Calculations on rocksalt GeS (space group Fm-3m) with PBE yield an E_f of -0.22 eV/atom. Experiment gives GeS (orthorhombic, Pnma) a formation enthalpy of -69 kJ/mol.
Calculations on a nanosheet of S2 Se2 Sn1 Zr1 with r2SCAN (remark: doubtful: it includes the strain energy of another functional's geometry) yield an E_f of -0.98 eV/atom.
With MACE-MPA-0 (machine-learned potential), we obtain for Mn3Ga (space group Pm-3n) (remark: not the ground state) an E_f of -0.02 eV/atom.
With LDA, we obtain for monoclinic ordered SnS0.5Se0.5 (space group P21/c) an E_f of -0.44 eV/atom.
With LAK, we obtain for cubic Ba2 O6 Ti1 Zr1 (space group Fm-3m) an E_f of -3.56 eV/atom.
Calculations on trigonal Au2 Co1 In3 (space group P3m1) with PET-OMat-S (machine-learned potential) (remark: doubtful: it relaxed to a cell whose proportions differ from the given one's by over 8%) yield an E_f of 0.12 eV/atom.
Calculations on orthorhombic ordered Ta0.75Nb0.25Ge (space group Pmmm) with revTPSS (remark: doubtful: it includes the strain energy of another functional's geometry) yield an E_f of 0.00 eV/atom.
With SCAN, we obtain for tetragonal Co3 Mo2 Ni3 (space group P4mm) (remark: doubtful: it includes the strain energy of another functional's geometry) an E_f of 0.16 eV/atom.
With PBEsol, we obtain for L10 NbIr an E_f of -0.53 eV/atom.
Calculations on monoclinic Al1 As2 Ga2 Sb1 (space group Cm) with PBE+D3 yield an E_f of -0.32 eV/atom.
Calculations on monoclinic Al2 As2 Ga1 P1 (space group Cm) with PET-OMat-S (machine-learned potential) yield an E_f of -0.47 eV/atom.
With PBEsol, we obtain for tetragonal Ge1 P4 Si2 Zn1 (space group I-4) an E_f of -0.08 eV/atom.